Computed values

homogeneous gas reaction in which ScBr3 and BCl3 swap ligands to yield ScBr2Cl and BBrCl2
functional: collision-limit rate theory on PW6B95-D3(BJ)//ωB97X-D3(BJ)
remark: not checked against measurements; no saddle was found, and the real rate may be far lower
log10 of an upper bound on the high-pressure-limit rate coefficient in cm³ molecule⁻¹ s⁻¹ at 100 °C: -10.4
log10 of an upper bound on the high-pressure-limit rate coefficient in cm³ molecule⁻¹ s⁻¹ at 200 °C: -10.1
log10 of an upper bound on the high-pressure-limit rate coefficient in cm³ molecule⁻¹ s⁻¹ at 300 °C: -9.9
log10 of an upper bound on the high-pressure-limit rate coefficient in cm³ molecule⁻¹ s⁻¹ at 400 °C: -9.7

protolytic elimination of HCl from Pt(NH2)Cl(CO)2 + NH3 to form Pt(NH2)2(CO)2 in the gas phase
functional: collision-limit rate theory on ωB97M-V//ωB97X-D3(BJ)
remark: this method missed its lab check on rates; no saddle was found, and the real rate may be far lower
log10 of an upper bound on the high-pressure-limit rate coefficient in cm³ molecule⁻¹ s⁻¹ at 100 °C: -22.9
log10 of an upper bound on the high-pressure-limit rate coefficient in cm³ molecule⁻¹ s⁻¹ at 200 °C: -20.0
log10 of an upper bound on the high-pressure-limit rate coefficient in cm³ molecule⁻¹ s⁻¹ at 300 °C: -18.2
log10 of an upper bound on the high-pressure-limit rate coefficient in cm³ molecule⁻¹ s⁻¹ at 400 °C: -16.8

homogeneous gas reaction in which ZrH3Cl and SiH4 swap ligands to yield ZrH4 and SiH3Cl
functional: collision-limit rate theory on CCSD(T)//ωB97X-D3(BJ)
remark: not checked against measurements; no saddle was found, and the real rate may be far lower
log10 of an upper bound on the high-pressure-limit rate coefficient in cm³ molecule⁻¹ s⁻¹ at 100 °C: -29.7
log10 of an upper bound on the high-pressure-limit rate coefficient in cm³ molecule⁻¹ s⁻¹ at 200 °C: -25.4
log10 of an upper bound on the high-pressure-limit rate coefficient in cm³ molecule⁻¹ s⁻¹ at 300 °C: -22.6
log10 of an upper bound on the high-pressure-limit rate coefficient in cm³ molecule⁻¹ s⁻¹ at 400 °C: -20.6